DFT results

non-crystalline InGaZnO₄ formed by cooling at 270 kelvin per picosecond, Zn atom (bonded to 4 O at 1.93 to 2.18 Å), defect-free quenched configuration #4 / LAK on r2SCAN geometries (remark: such values missed their lab check; a learned potential made the glass) / ⁶⁷Zn NMR quadrupolar coupling parameter C_Q: 26.6 MHz